Computed values

CoNi7 in #225 by WC => total magnetic moment per atom 0.73 μB per atom
MoW2Co in #40 by r2SCAN+rVV10 => total magnetic moment per atom 0.56 μB per atom
MnGa4 in #229, external pressure of 2 GPa by rSCAN => total magnetic moment per atom 0.00 μB per atom
Heusler Co2MnSb in Fm-3m, at 3 GPa by r²SCAN => total magnetic moment per atom 1.50 μB per atom
Ag3UO4 in I4/mmm by HSE06 => total magnetic moment per atom 0.12 μB per atom
K2CoF2Br2 in #12 by TPSSh => total magnetic moment per atom 0.43 μB per atom
NiRh2 in #71, constrained to the IrRh2 lattice by LDA+SOC => total magnetic moment per atom 0.01 μB per atom
CrCo2 in #71 by PBEsol => total magnetic moment per atom 0.29 μB per atom